Simulation summary

## wurtzite aluminium nitride, Be replacing Al next to Ge replacing Al, charge 0, atom: N with 1 Ge at 1.86 Å, 2 Al at 1.90 Å and 1 Be at 1.92 Å, 1.9 Å from the defect
DFT (r2SCAN) results
ground-state partial charge on nitrogen from Bader analysis: -2.10 e
Δq_Bader(N) relative to the pristine bulk: 0.31 e